| Crystal | Space group | Method | Mean distance between the lithium site and the 11 closest atoms [Å] |
|---|---|---|---|
| monoclinic LiOH | P2_1/m | PBE+D3(BJ) | 2.280 |